compound & space group & system & method & energy of substitution [eV] \\
\hline
ZnMgO2 & P-4m2 & Sn_Zn center, 1/8 substitution & SevenNet-0+D3(BJ) (machine-learned potential) & 1.4 \\
vysotskite (PdS) & P42/m & Se_S center, 1/16 substitution & PET-OMat-S (machine-learned potential) & 0.2 \\